Simulation summary

Formula  Space group  System  Functional  Remark  Calculated E$_{g}$ [eV]
hexagonal Ag1 Sn1 Sr1  P6$_{3}$/mmc  -  r²SCAN+SOC  doubtful: it relaxed to a cell whose proportions differ from the given one's by over 8%  0.00
rhombohedral Ge1 Sc2 Se6 Si1  R3  -  evGW@r²SCAN  -  2.84
Al8Sb5As3  R3  -  HSE03  -  0.32
monoclinic Br1 Cl1 I1 Li3  Cc  -0.75% biaxial strain in the (100) plane  r²SCANh  -  5.65